Simulation summary

Compound  System  Theory  Remark  Result
Si–O bond scission in aqueous Si(OSiH3)(OH)F-OSiH3, a molecular model of SiO2, by H2O with the aid of NH3  3 additional explicit H₂O, etchant at 1 mol L⁻¹, associative reaction path  r2SCAN-D4/SMD//B3LYP-D4  this method missed its lab check  free energy of the pre-reaction complex with respect to the isolated reactants at 25 °C -6.0 kJ/mol; activation free energy ΔG‡ from the isolated reactants to TS1 at 25 °C (H transfer with formation of the Si-O bond) 39.0 kJ/mol; free energy ΔG of the reaction intermediate referenced to infinitely separated reactants (adduct, 25 °C) 0.7 kJ/mol; Gibbs energy at 25 °C of the second transition state, where the silicon–oxygen bond breaks, referenced to infinitely separated reactants 38.2 kJ/mol; Gibbs energy ΔG of the post-reactive complex relative to the reactants at infinite separation (25 °C) 1.9 kJ/mol
wet-etch cleavage of the Hf–O bond of Hf(OH)3–OAl(OH)2(H2O) (doped/mixed HfO2 cluster model) by HF2⁻(aq)  extra explicit waters: 3, etchant: 1 M, path: new group binds to the metal first  LC-ωPBE-D3(BJ)/SMD//B3LYP-D4  this method missed its lab check; includes the metal's uptake of water; the metal may hold too few waters; forms with a further bridge, which can be much lower, were left out  free energy of the pre-reaction complex with respect to the isolated reactants at 25 °C -74.1 kJ/mol; first transition-state free energy referenced to the reactants at infinite separation (hafnium–fluorine bond formation, 25 °C) -34.2 kJ/mol; Gibbs free energy change ΔG on going from the separated reactants to the second TS (Hf–F bond formation) at 25 °C -70.8 kJ/mol; ΔG(TS3, Hf–O cleavage) vs. separated reactants at 25 °C -89.4 kJ/mol
H2F3⁻-induced silicon–oxygen bond cleavage in Si(OH)3–OB(OH)3⁻ (a molecular model of borosilicate glass) in aqueous medium  3 additional explicit H₂O, etchant at 1 mol L⁻¹, associative reaction path  r2SCAN-D4/SMD//B3LYP-D4  this method missed its lab check; continuum solvation is poor at so high a charge  free energy of the pre-reaction complex with respect to the isolated reactants at 25 °C -16.9 kJ/mol; first transition-state free energy referenced to the reactants at infinite separation (silicon–fluorine bond formation, 25 °C) 30.6 kJ/mol; relative free energy ΔG of the adduct IM1 at 25 °C (separated reactants taken as zero) 25.2 kJ/mol; relative Gibbs energy of TS2 (hydrogen transfer, 25 °C, separated reactants as zero) 20.4 kJ/mol; free energy of intermediate 2 (an adduct) with respect to the isolated reactants at 25 °C 4.1 kJ/mol; ΔG(TS3, Si–O cleavage) vs. separated reactants at 25 °C 7.9 kJ/mol
aqueous-phase silicon–oxygen bond scission by H3PO4 with H3O⁺ participation in silicon oxynitride modeled as the Si(NH2)(OH)2-OSiH3 cluster  explicit solvation by 3 extra waters, 1 molar etchant in preassociated form, associative channel  r2SCAN-D4/SMD//B3LYP-D4  this method missed its lab check  free energy of the pre-reaction complex with respect to the isolated reactants at 25 °C -18.7 kJ/mol; first transition-state free energy referenced to the reactants at infinite separation (silicon–oxygen bond formation, 25 °C) 15.5 kJ/mol; relative free energy ΔG of the adduct IM1 at 25 °C (separated reactants taken as zero) -5.1 kJ/mol; Gibbs free energy change ΔG on going from the separated reactants to the second TS (Si–O bond formation) at 25 °C 34.8 kJ/mol; free energy of intermediate 2 (an adduct) with respect to the isolated reactants at 25 °C -4.4 kJ/mol; G(TS3, H transfer) − G(isolated reactants) at 25 °C -4.3 kJ/mol
water attack that cleaves the Ti–N bond of the oxidized titanium nitride surface model TiF3-NH2 in an aqueous medium  extra explicit H2O: 3, medium: pure water, reaction: hydrolysis  ωB97M-V/SMD//B3LYP-D4  this method missed its lab check; includes the metal's uptake of water; the metal may hold too few waters  free energy of the pre-reaction complex with respect to the isolated reactants at 25 °C -106.2 kJ/mol; ΔG‡ (Ti–N cleavage, 25 °C, vs. separated reactants) -55.9 kJ/mol; Gibbs energy ΔG of the post-reactive complex relative to the reactants at infinite separation (25 °C) -105.3 kJ/mol
Si–Ge bond cleavage in Si(GeH3)(OH)2-GeH3 (a cluster model of SiGe) by OH⁻ in aqueous solution  4 additional explicit H₂O, etchant at 1 mol L⁻¹, associative reaction path  ωB97M-V/SMD//B3LYP-D4  this method missed its lab check  free energy of the pre-reaction complex with respect to the isolated reactants at 25 °C -20.5 kJ/mol; first transition-state free energy referenced to the reactants at infinite separation (silicon–oxygen bond formation, 25 °C) 36.0 kJ/mol; relative free energy ΔG of the adduct IM1 at 25 °C (separated reactants taken as zero) 1.4 kJ/mol; Gibbs free energy change at 25 °C from the separated reactants to the second intermediate, with the bond broken and a new group bonded to the central atom -44.3 kJ/mol; G(TS3, H transfer) − G(isolated reactants) at 25 °C -30.2 kJ/mol; Gibbs energy ΔG of the post-reactive complex relative to the reactants at infinite separation (25 °C) -111.2 kJ/mol
Hf–N bond cleavage in HfF3-NH2 (a cluster model of an oxidized hafnium nitride surface) by HF2⁻ in aqueous solution  extra explicit waters: 3, etchant: 1 M, path: new group binds to the metal first  DLPNO-CCSD(T)/CBS//B3LYP-D4 plus ωB97M-V/SMD solvation  this method missed its lab check; includes the metal's uptake of water; the metal may hold too few waters  free energy of the pre-reaction complex with respect to the isolated reactants at 25 °C -154.1 kJ/mol; activation free energy ΔG‡ from the isolated reactants to TS1 at 25 °C (H transfer with formation of the Hf-F bond) -122.8 kJ/mol; Gibbs free energy of the first intermediate (bond intact, new non-water ligand on the metal) relative to the separated reactants at 25 °C -189.9 kJ/mol; Gibbs free energy change ΔG on going from the separated reactants to the second TS (Hf–F bond formation) at 25 °C -164.2 kJ/mol; G_rel of intermediate 2 after coordination of a new non-water ligand to the metal and before bond cleavage (25 °C, reference: separated reactants) -234.0 kJ/mol; ΔG(TS3, Hf–N cleavage) vs. separated reactants at 25 °C -181.2 kJ/mol
Si-O bond-breaking reaction in wet etching of borosilicate glass (modeled as a Si(OH)3-OB(OH)2 cluster) by aqueous H2F3⁻  3 additional explicit H₂O, etchant at 1 mol L⁻¹, associative reaction path  r2SCAN-D4/SMD//B3LYP-D4  this method missed its lab check  free energy of the pre-reaction complex with respect to the isolated reactants at 25 °C -8.6 kJ/mol; first transition-state free energy referenced to the reactants at infinite separation (silicon–fluorine bond formation, 25 °C) 30.8 kJ/mol; free energy ΔG of the reaction intermediate referenced to infinitely separated reactants (adduct, 25 °C) 14.3 kJ/mol; ΔG(TS2, Si–O cleavage + 2 H transfers) vs. separated reactants at 25 °C 18.4 kJ/mol; Gibbs energy ΔG of the post-reactive complex relative to the reactants at infinite separation (25 °C) -22.3 kJ/mol
oxidation of the Ge-Ge bond in the Ge(GeH3)2(OH)-GeH3 cluster (a model for germanium) by H2O2 in the presence of HCl in aqueous medium  microsolvated by 3 additional waters, 1 M etchant with its components preassociated, oxidation in a single step  r2SCAN-D4/SMD//B3LYP-D4  this method missed its lab check  free energy of the pre-reaction complex with respect to the isolated reactants at 25 °C 3.2 kJ/mol; Gibbs energy of the transition state relative to the separated reactants (2 Ge-O bonds form, Ge-Ge breaks and O-O breaks, 25 °C) 115.8 kJ/mol; Gibbs energy ΔG of the post-reactive complex relative to the reactants at infinite separation (25 °C) -357.2 kJ/mol
the aqueous cleavage of the Si-Ge bond of SiH(OH)2-GeH3 (a cluster model of SiGe) by water (helped by NH3)  3 further explicit waters, etchant at 1 mol/L, associative path  ωB97M-V/C-PCM//B3LYP-D4  this method missed its lab check  free energy of the pre-reaction complex with respect to the isolated reactants at 25 °C 19.6 kJ/mol; activation free energy ΔG‡ from the isolated reactants to TS1 at 25 °C (H transfer with formation of the Si-O bond) 52.4 kJ/mol; relative free energy ΔG of the adduct IM1 at 25 °C (separated reactants taken as zero) 41.6 kJ/mol; Gibbs free energy change at 25 °C from the separated reactants to the second intermediate, with the bond broken and a new group bonded to the central atom -7.7 kJ/mol; G(TS3, H transfer) − G(isolated reactants) at 25 °C 10.7 kJ/mol; Gibbs energy ΔG of the post-reactive complex relative to the reactants at infinite separation (25 °C) -64.5 kJ/mol
the aqueous cleavage of the Si-N bond of Si(NH2)3-NH2 (a cluster model of silicon nitride) by acid hydrolysis with H3O⁺  2 further explicit waters, etchant at 1 mol/L, associative path  DLPNO-CCSD(T)/CBS//B3LYP-D4 plus ωB97M-V/SMD solvation  this method missed its lab check  free energy of the pre-reaction complex with respect to the isolated reactants at 25 °C -34.8 kJ/mol; first transition-state free energy referenced to the reactants at infinite separation (silicon–oxygen bond formation, 25 °C) -18.8 kJ/mol; relative free energy ΔG of the adduct IM1 at 25 °C (separated reactants taken as zero) -31.9 kJ/mol; relative Gibbs energy of TS2 (3 H transfers, 25 °C, separated reactants = 0) -16.0 kJ/mol; free energy of intermediate 2 (an adduct) with respect to the isolated reactants at 25 °C -106.3 kJ/mol; ΔG(TS3, Si–N cleavage) vs. separated reactants at 25 °C -66.9 kJ/mol
aqueous cleavage of the Si-Si bond of SiH(OSiH3)(SiH3)-SiH3 (a cluster model of silicon's native oxide) by F⁻ with NH4⁺  explicit solvation by 3 extra waters, 1 molar etchant in preassociated form, associative channel  r2SCAN-D4/SMD//B3LYP-D4  this method missed its lab check  free energy of the pre-reaction complex with respect to the isolated reactants at 25 °C 17.9 kJ/mol; relative free energy ΔG of the adduct IM1 at 25 °C (separated reactants taken as zero) 32.1 kJ/mol; Gibbs free energy change at 25 °C from the separated reactants to the second intermediate, with the bond broken and a new group bonded to the central atom 66.4 kJ/mol; Gibbs free energy of TS3 (2 H transfers) relative to the separated reactants at 25 °C 67.7 kJ/mol; Gibbs energy ΔG of the post-reactive complex relative to the reactants at infinite separation (25 °C) -63.0 kJ/mol
Si–Ge bond cleavage in SiH2(GeH3)-GeH3 (a cluster model of SiGe) by F⁻ in aqueous solution  1 extra explicit H2O, 1 M etchant, associative mechanism  r2SCAN-D4/SMD//B3LYP-D4  this method missed its lab check; with so few waters the separated reactants lie too high, so the etchant seems too reactive  free energy of the pre-reaction complex with respect to the isolated reactants at 25 °C 26.8 kJ/mol; first transition-state free energy referenced to the reactants at infinite separation (silicon–fluorine bond formation, 25 °C) 27.9 kJ/mol; relative free energy ΔG of the adduct IM1 at 25 °C (separated reactants taken as zero) 2.4 kJ/mol; Gibbs free energy change at 25 °C from the separated reactants to the second intermediate, with the bond broken and a new group bonded to the central atom 24.7 kJ/mol; G_rel of intermediate 3 (bond cleaved, new substituent on the central atom, 25 °C, zero at isolated reactants) 29.4 kJ/mol; Gibbs free energy change at 25 °C from the separated reactants to transition state 4 (H-transfer step) 31.9 kJ/mol
HO2⁻(aq) oxidation of the Si–C bond of the SiC or SiCO cluster model Si(OH)F2–CH2SiH3  explicit solvation by 3 extra waters, 1 molar etchant, oxidation in more than one elementary step  LC-ωPBE-D3(BJ)/SMD//B3LYP-D4  this method missed its lab check  free energy of the pre-reaction complex with respect to the isolated reactants at 25 °C -22.1 kJ/mol; first transition-state free energy referenced to the reactants at infinite separation (silicon–oxygen bond formation, 25 °C) 17.5 kJ/mol; free energy ΔG of the reaction intermediate referenced to infinitely separated reactants (adduct, 25 °C) -15.5 kJ/mol; Gibbs energy of the second transition state relative to the separated reactants (C-O forms, Si-C breaks and O-O breaks, 25 °C) 119.3 kJ/mol; Gibbs energy ΔG of the post-reactive complex relative to the reactants at infinite separation (25 °C) -341.9 kJ/mol
H2PO4⁻-mediated Si–N bond breaking in the SiH(OH)2-NHSiH3 cluster model of silicon nitride in water  3 additional explicit H₂O, etchant at 1 mol L⁻¹, associative reaction path  r2SCAN-D4/SMD//B3LYP-D4  this method missed its lab check  free energy of the pre-reaction complex with respect to the isolated reactants at 25 °C -2.8 kJ/mol; first transition-state free energy referenced to the reactants at infinite separation (silicon–oxygen bond formation, 25 °C) 53.5 kJ/mol; free energy ΔG of the reaction intermediate referenced to infinitely separated reactants (adduct, 25 °C) -0.7 kJ/mol; Gibbs energy ΔG of the post-reactive complex relative to the reactants at infinite separation (25 °C) -34.0 kJ/mol
aqueous-phase Si–N bond scission by F⁻/NH4⁺ in the SiN_x model cluster Si(OH)2F-NHSiH3  explicit solvation by 3 extra waters, 1 molar etchant in preassociated form, associative channel  PBE0-D3(BJ)/SMD//B3LYP-D4  this method missed its lab check  free energy of the pre-reaction complex with respect to the isolated reactants at 25 °C 5.2 kJ/mol; first transition-state free energy referenced to the reactants at infinite separation (silicon–fluorine bond formation, 25 °C) 27.9 kJ/mol; relative free energy ΔG of the adduct IM1 at 25 °C (separated reactants taken as zero) 3.8 kJ/mol; relative Gibbs energy of TS2 (hydrogen transfer, 25 °C, separated reactants as zero) 24.8 kJ/mol; free energy of intermediate 2 (an adduct) with respect to the isolated reactants at 25 °C 14.7 kJ/mol; TS3 free energy vs. free reactants (H transfer with Si-N bond rupture, 25 °C) 15.1 kJ/mol
GeH3-SiH3 + NH4⁺/F⁻ (aqueous Ge–Si cleavage, SiGe cluster model)  3 more waters included explicitly, 1 mol dm⁻³ etchant with its components already associated, proceeds directly with no adduct  LC-ωPBE-D3(BJ)/SMD//B3LYP-D4  this method missed its lab check  free energy of the pre-reaction complex with respect to the isolated reactants at 25 °C 29.3 kJ/mol; Gibbs energy of the first intermediate relative to the separated reactants, with the bond broken and a new group on the center, 25 °C 176.3 kJ/mol; Gibbs free energy change at 25 °C from the separated reactants to the second intermediate, with the bond broken and a new group bonded to the central atom 179.0 kJ/mol; Gibbs energy ΔG of the post-reactive complex relative to the reactants at infinite separation (25 °C) 54.2 kJ/mol
oxidation of the Si-H bond of SiH3-H by H2O2 in aqueous HF  microsolvated by 3 additional waters, 1 M etchant with its components preassociated, oxidation in a single step  LC-ωPBE-D3(BJ)/SMD//B3LYP-D4  this method missed its lab check  free energy of the pre-reaction complex with respect to the isolated reactants at 25 °C 24.6 kJ/mol; Gibbs energy of activation Δ‡G from separate reactants (T = 25 °C, making Si–O and H–O, breaking Si–H and O–O, transferring 4 H) 157.1 kJ/mol; Gibbs energy ΔG of the post-reactive complex relative to the reactants at infinite separation (25 °C) -404.5 kJ/mol
Ga–O bond cleavage in GaF2(H2O)-OGa(OH)2(H2O) (a cluster model of Ga2O3) by F⁻ in aqueous solution  extra explicit waters: 3, etchant: 1 M, path: new group binds to the metal first  LC-ωPBE-D3(BJ)/SMD//B3LYP-D4  this method missed its lab check; includes the metal's uptake of water; the metal may hold too few waters; forms with a further bridge, which can be much lower, were left out  free energy of the pre-reaction complex with respect to the isolated reactants at 25 °C -12.2 kJ/mol; G_rel of the intermediate after coordination of a new non-water ligand to the metal and before bond cleavage (25 °C, reference: separated reactants) -23.6 kJ/mol; Gibbs energy ΔG of the post-reactive complex relative to the reactants at infinite separation (25 °C) -17.2 kJ/mol
HF-mediated oxidation of the Si-Si linkage of cluster SiH2F-SiH3 (silicon model) by peracetic acid in H2O  3 additional explicit water molecules, 1 M preassociated etchant, stepwise oxidation  r2SCAN-D4/SMD//B3LYP-D4  this method missed its lab check  free energy of the pre-reaction complex with respect to the isolated reactants at 25 °C 17.0 kJ/mol; free energy ΔG of the reaction intermediate referenced to infinitely separated reactants (adduct, 25 °C) 28.9 kJ/mol; ΔG‡ of TS2 measured from the separated reactants at 25 °C (Si–O formation with Si–Si and O–O scission and 3 H transfers) 32.4 kJ/mol; Gibbs energy ΔG of the post-reactive complex relative to the reactants at infinite separation (25 °C) -504.9 kJ/mol
Si–H oxidation in SiH(SiH3)2–H (Si cluster model) by H2O2(aq)  explicit solvation by 4 extra waters, 1 molar etchant, oxidation in more than one elementary step  ωB97M-V/SMD//B3LYP-D4  this method missed its lab check  free energy of the pre-reaction complex with respect to the isolated reactants at 25 °C 26.1 kJ/mol; free energy ΔG of the reaction intermediate referenced to infinitely separated reactants (adduct, 25 °C) 109.4 kJ/mol; relative Gibbs energy of TS2 at 25 °C (forming H–O, breaking Si–H and O–O, separated reactants = 0) 145.0 kJ/mol; Gibbs energy ΔG of the post-reactive complex relative to the reactants at infinite separation (25 °C) -384.2 kJ/mol
Si-Si bond oxidation step with ClO⁻(aq) for SiH(OH)-Si on a (100)-like edge of a ten-atom cage cluster cut from bulk Si and terminated with H  explicit solvation by 3 extra waters, 1 molar etchant, oxidation in more than one elementary step  ωB97M-V/SMD//B3LYP-D4  this method missed its lab check  free energy of the pre-reaction complex with respect to the isolated reactants at 25 °C 14.3 kJ/mol; first transition-state free energy referenced to the reactants at infinite separation (silicon–oxygen bond formation, 25 °C) 37.3 kJ/mol; free energy ΔG of the reaction intermediate referenced to infinitely separated reactants (adduct, 25 °C) 19.8 kJ/mol; Gibbs energy of the second transition state relative to the separated reactants (Si-O forms, Si-Si breaks and O-Cl breaks, 25 °C) 37.1 kJ/mol; Gibbs energy ΔG of the post-reactive complex relative to the reactants at infinite separation (25 °C) -464.3 kJ/mol
the aqueous cleavage of the Si-N bond of Si(NH2)3-NH2 (a cluster model of silicon nitride) by F⁻  no further explicit waters, etchant at 1 mol/L, associative path  PBE0-D3(BJ)/SMD//B3LYP-D4  this method missed its lab check; with so few waters the separated reactants lie too high, so the etchant seems too reactive  free energy of the pre-reaction complex with respect to the isolated reactants at 25 °C 6.1 kJ/mol; first transition-state free energy referenced to the reactants at infinite separation (silicon–fluorine bond formation, 25 °C) 37.0 kJ/mol; free energy ΔG of the reaction intermediate referenced to infinitely separated reactants (adduct, 25 °C) 14.0 kJ/mol; Gibbs energy at 25 °C of the second transition state, where the silicon–nitrogen bond breaks, referenced to infinitely separated reactants 109.2 kJ/mol; Gibbs energy ΔG of the post-reactive complex relative to the reactants at infinite separation (25 °C) 48.9 kJ/mol
aqueous Si(SiH3)3-H + OH⁻ reaction (Si-H cleavage, Si cluster model)  6 additional explicit H₂O, etchant at 1 mol L⁻¹, associative reaction path  LC-ωPBE-D3(BJ)/SMD//B3LYP-D4  this method missed its lab check  free energy of the pre-reaction complex with respect to the isolated reactants at 25 °C 25.3 kJ/mol; first transition-state free energy referenced to the reactants at infinite separation (silicon–oxygen bond formation, 25 °C) 55.3 kJ/mol; free energy ΔG of the reaction intermediate referenced to infinitely separated reactants (adduct, 25 °C) 51.2 kJ/mol; ΔG(separated reactants → TS2) for Si–H bond cleavage with transfer of H at 25 °C 86.1 kJ/mol; Gibbs energy ΔG of the post-reactive complex relative to the reactants at infinite separation (25 °C) -47.7 kJ/mol